DFT results

r2SCAN meta-GGA run on MnTi2F9 [P-3m1] finished: bulk modulus = 91 GPa
r2SCAN meta-GGA run on K2MgPb [Cmcm], (311) surface finished: work function = 2.67 eV
r2SCAN meta-GGA run on SrZnGa2S5 [P1] finished: computed electronic band gap = 1.22 eV
r2SCAN meta-GGA run on FeSi [C2/m] finished: magnetic moment = 0.73 μ_B/atom [measured: FeSi (phase not stated): saturation moment per atom = 0.1 μB (5 K, disordered alloy, per Fe atom, magnetisation measurements)]